Task: estimate the DFT-r2SCAN result for SnGe [P3m1] (remark: doubtful).
Answer: density of states within about 0.4 eV of the Fermi level 0.045 states/eV per atom

Task: estimate the HSE06@PBE result for a nanosheet of monoclinic ordered WS$_{0.5}$SeTe$_{0.5}$ [Cm] (1 layer).
Answer: calculated smallest direct gap 1.920 eV

Task: estimate the GW (G₀W₀@PBE) result for cubic ordered Mg$_{0.75}$Zn$_{0.25}$O [P$\bar{4}$3m].
Answer: calculated band gap 4.38 eV

Task: estimate the DFT-HSE06 result for tetragonal Li$_3$Cl$_2$I (100) [I4/mmm] (3.9 Å film).
Answer: calculated smallest direct gap 4.413 eV

Q: What does WC give for a neutral Al vacancy in Ga3AlN4 [P-43m] (32-atom cell, from the pure elements) (remark: doubtful: it includes the strain energy of another functional's geometry)?
A: The defect formation energy is 9.38 eV.

Q: What does DFT-r2SCAN give for a (110)-oriented surface of tetragonal tantalum tetratelluride (TaTe$_4$) [P4/mcc] (9.2 Å film) (remark: doubtful)?
A: The work function is 4.02 eV.

Task: estimate the PBE+D3(BJ) result for half-Heusler magnesium silver antimonide (110) (4.6 Å film).
Answer: density of states within about 0.2 eV of the Fermi level 0.111 states/eV per atom

Task: estimate the PET-OMat-S (machine-learned potential) result for a (010)-oriented surface of orthorhombic ZrPtSi (zirconium platinum silicide) [Pnma] (3.9 Å film).
Answer: surface energy 2.09 J/m2

Q: What does HSE06@PBE give for Li2AlGaO4 [C2221]?
A: The calculated band gap is 5.51 eV.

Q: What does DFT-PBE give for trigonal Ni-Fe-Pd-Co compound NiFePdCo [P31m]?
A: The volume is 12.4 Å³/atom.

Q: What does HSE06@PBE give for tetragonal germanium dioxide (100) (11.1 Å film)?
A: The electron affinity is 5.95 eV.

Task: estimate the DFT-PBEsol result for triclinic ordered Mg$_{0.25}$Zn$_{0.75}$Ge$_{0.5}$Si$_{0.5}$N$_2$ [P1].
Answer: mean electron mass 0.27 m_e

Task: estimate the DFT-PBE result for a magnesium substitutional on lithium in half-Heusler lithium zinc nitride (1 in 16) (remark: doubtful).
Answer: substitution energy 1.14 eV

Task: estimate the PBE+D3(BJ) result for a nanosheet of monoclinic In$_5$GaSe$_6$ (indium gallium selenide) [Cm] (2 layers) (remark: doubtful).
Answer: ionization energy 5.55 eV

Task: estimate the DFT-PBEsol result for a neutral vacant tellurium site in NaCl-type indium monotelluride (32-atom cell).
Answer: density of states within about 0.4 eV of the Fermi level 0.396 states/eV per atom

Q: What does DFT-PBE give for a neutral vacant oxygen site (3-fold site) in orthorhombic ordered Ba$_{0.5}$Ca$_{0.5}$TiO$_3$ [Amm2] (30-atom cell) (remark: doubtful: the moment doesn't fit the electron count, so bands are partly filled on this k-mesh)?
A: The net spin moment of the cell is 1.718 μB and the largest spin moment on one atom is 0.348 μB.

Q: What does DFT-PBE give for rhombohedral ordered Rb$_{0.5}$K$_{0.5}$H (11$\bar{2}$0) [R$\bar{3}$m] (4.1 Å film)?
A: The surface energy is 0.23 J/m2.

Q: What does DFT-PBE give for HfSnO4 [Cmmm]?
A: The volume is 12.7 Å³/atom.

Task: estimate the DFT-PBEsol result for Si5C2Ge2Sn [R3m].
Answer: energy of formation 0.45 eV/atom

Task: estimate the DFT (LDA) result for trigonal BAlAsSb (11$\bar{2}$0) [P3m1] (3.8 Å film).
Answer: electron affinity 4.55 eV

Task: estimate the DFT-r2SCAN result for a molybdenum substitutional on titanium in tetragonal Ti-Cu compound Ti$_2$Cu [I4/mmm] (1 in 18).
Answer: lattice constant a 2.918 Å, lattice constant c 10.70 Å, mean distance from the doped site to its 12 nearest neighbours 2.799 Å and change in volume per atom -0.386 %

Task: estimate the DFT-PBE result for Ni2CuSn [Cmcm].
Answer: density of states within about 0.2 eV of the Fermi level 0.557 states/eV per atom

Q: What does DFT-PBEsol give for a thin (110)-oriented layer of sodium selenide (Na$_2$Se) (about 10 Å thick, with Ag for the outermost Na)?
A: The electron affinity is 5.08 eV.

Q: What does DFT-PBEsol give for orthorhombic Pd-Ni compound PdNi$_3$ [Pmmm]?
A: The volume is 11.5 Å³/atom.